DFT results

1. Al4PAsSb2 (space group Cm), -1% biaxial strain in the (100) plane: PBEsol longest As–X distance (X = first-shell neighbor) 2.525 Å, ε⊥ (normal to the (100) plane) 0.554 %
2. ZnSnPAs (space group I212121), -2% biaxial strain in the (001) plane: PBE longest As–X distance (X = first-shell neighbor) 2.625 Å, ε⊥ (normal to the (001) plane) 1.867 %
3. orthorhombic Mg2AsO5 (space group Pnnm, No. 58), -3% [010] uniaxial strain: PBEsol longest As–X distance (X = first-shell neighbor) 1.711 Å, mean strain normal to the load axis 0.790 %
4. InTaAs2Cl2 (space group Pm), +1.6% biaxial strain in the (001) plane: PBE+D3(BJ) longest As–X distance (X = first-shell neighbor) 2.667 Å, ε⊥ (normal to the (001) plane) -0.576 %
5. monoclinic Ga3AlAs3Sb (space group Cm, No. 8), +1.6% [001] uniaxial strain: r²SCAN longest As–X distance (X = first-shell neighbor) 2.519 Å, mean strain normal to the load axis -0.348 %
6. orthorhombic RuSbAs (space group Pmn21, No. 31), (010) in-plane biaxial strain of -2%: PBE longest As–X distance (X = first-shell neighbor) 2.688 Å, ε⊥ (normal to the (010) plane) 0.888 %
7. ThCr2Si2-type BaPd2As2 (space group I4/mmm), +3.6% biaxial strain in the (001) plane: PBEsol (remark: doubtful) longest As–X distance (X = first-shell neighbor) 2.662 Å
8. In2Ga4PAs5 (space group Pm), +1.6% biaxial strain in the (001) plane: PBE longest As–X distance (X = first-shell neighbor) 2.697 Å, ε⊥ (normal to the (001) plane) -0.832 %
9. MnAs (space group Pnma), -1% biaxial strain in the (001) plane: PBEsol longest As–X distance (X = first-shell neighbor) 2.535 Å, ε⊥ (normal to the (001) plane) 0.852 %
10. orthorhombic Al3GaSb2As2 (space group Fmm2, No. 42), (001) in-plane biaxial strain of +1.6%: PBE longest As–X distance (X = first-shell neighbor) 2.565 Å, ε⊥ (normal to the (001) plane) -1.481 %
11. orthorhombic In6PNAs4 (space group Pmm2, No. 25), (001) in-plane biaxial strain of +1.2%: PBEsol longest As–X distance (X = first-shell neighbor) 2.679 Å, ε⊥ (normal to the (001) plane) -1.466 %
12. In5P3As2 (space group Cm), -1% uniaxial strain along [001]: r²SCAN longest As–X distance (X = first-shell neighbor) 2.631 Å, mean strain normal to the load axis 0.231 %